Simulation summary

Compound, Symmetry, Case, Method, Remark, Calculated band gap [eV]
BaHfS3, C2/m, -, DFT-PBEsol, doubtful: the gap is so narrow that the bands may be crossed or inverted, 0.13
Eu2FeH6, "Fm-3m, #225", under biaxial strain of +1% in the (001) plane, PBEsol+SOC, -, 0.00